Calculated properties

crystal, symmetry, case, theory, spacing of the Al-Al neighbours stretched most by the load at 0% strain in tension [Å], spacing of the Al-Al neighbours stretched most by the load at 1% strain in tension [Å], spacing of the Al-Al neighbours stretched most by the load at 2.5% strain in tension [Å], spacing of the Al-Al neighbours stretched most by the load at 5% strain in tension [Å], spacing of the Al-Al neighbours stretched most by the load at 7.5% strain in tension [Å], spacing of the Al-Al neighbours stretched most by the load at 10% strain in tension [Å]
AlTi2C, P63/mmc, "MAX-phase structure under uniaxial tensile stress along [2-1-10], lateral and shear stresses relaxed to zero", r²SCAN, 3.055, 3.085, 3.131, 3.207, 3.284, 3.360